{"formula": "Zn4AuBa2Ge3", "sg": "P-4m2", "xc": "DFT-r2SCAN", "mean net atomic charge of Ba from Bader analysis [e]": 1.25, "mean net atomic charge of Au from Bader analysis [e]": -0.79, "mean net atomic charge of Zn from Bader analysis [e]": 0.15, "mean net atomic charge of Ge from Bader analysis [e]": -0.77}
{"formula": "Tl2Sc2PaS6", "sg": "C2/m", "xc": "r2SCAN+rVV10", "volume [Å3/atom]": 26}
{"formula": "MgGe2Se3", "sg": "Immm", "xc": "DFT-r2SCAN", "volume [Å3/atom]": 22}
{"formula": "Mn4OF6", "sg": "P63mc", "xc": "r2SCAN+U", "density of states effective mass for electrons [m_e]": 0.51, "N_c at room temperature [cm⁻³]": 9.2e+18, "energy distance to the next-lowest conduction band with the same spin orientation [eV]": 1.76, "effective hole mass [m_e]": 8.0, "m_dh* [m_e]": 9.6, "effective density of states for holes at room temperature [cm⁻³]": 7.4e+20}
{"formula": "Mg5BaAs4", "sg": "P-3m1", "xc": "DFT-r2SCAN", "E_hull [meV per atom]": 27, "cohesive energy E_c [eV/atom]": 3.15, "crystal density [g cm⁻³]": 3.86}
{"formula": "Mg2PbRb3F9", "sg": "P-3m1", "xc": "DFT-HSE06", "computed smallest valence-to-conduction band separation at the same k-point [eV]": 6.74, "computed energy gap including spin-orbit interaction [eV]": 5.86, "computed lowest direct energy gap with spin–orbit effects [eV]": 6.11}
{"formula": "Al2Ra3Ge2", "sg": "Immm", "xc": "DFT-r2SCAN", "electronic DOS at the Fermi energy [per eV per atom]": 0.39}
{"formula": "Ac2HgOsO8", "sg": "C2/m", "xc": "DFT-HSE06", "computed smallest valence-to-conduction band separation at the same k-point [eV]": 2.11, "computed energy gap including spin-orbit interaction [eV]": 1.92, "computed lowest direct energy gap with spin–orbit effects [eV]": 2.00}
{"formula": "Sr3GaAlSi2", "sg": "Imm2", "xc": "DFT-r2SCAN", "remark": "metallic, and in good metals electrons carry most of the heat", "Pugh's ratio B/G": 1.33, "longitudinal elastic wave velocity (v_l) [km s⁻¹]": 5.10, "v_t [km s⁻¹]": 3.13, "v_m [km s⁻¹]": 3.45, "Θ_D [K]": 341, "minimum lattice thermal conductivity [W/mK]": 0.69}
{"formula": "C9H12O3S", "sg": "P2_1", "xc": "r2SCAN+rVV10", "average Bader volume per C atom [Å^3]": 9.2, "average Bader volume per H atom [Å^3]": 6.1, "average Bader volume per O atom [Å^3]": 15.3, "average Bader volume per S atom [Å^3]": 25.3}
{"formula": "MgSe", "sg": "P42/mnm", "xc": "r2SCAN+rVV10", "mean net atomic charge of Mg from Bader analysis [e]": 1.65, "mean net atomic charge of Se from Bader analysis [e]": -1.65}
{"formula": "Ti5Pt3", "sg": "P63/mcm", "xc": "DFT-r2SCAN", "mean net atomic charge of Ti from Bader analysis [e]": 1.34, "mean net atomic charge of Pt from Bader analysis [e]": -2.24}